Q: What does PBEsol ΔSCF on r2SCAN+rVV10 geometries give for an O atom (in C2H4O2; bonded to C, and to Si of the surface; accepting an H bond from O) of reacted acetic acid (turned into C3H7O2 (with CH3 from the slab, on Si)) on SiO₂(101) (α-cristobalite, OSiMe3: 2.4 nm⁻², OH: 2.4 nm⁻²) (coverage 0.61 × 10¹⁴ cm⁻²) (remark: its lab check passed, but had no case like this; one of several forms of this termination; other products may be lower)?
A: The core-level O 1s binding energy (from the vacuum level of the adsorbate-free surface, calibrated to one measured line) is 536.94 eV and the core-level O 1s binding-energy shift (relative to the substrate's own line) is -0.29 eV.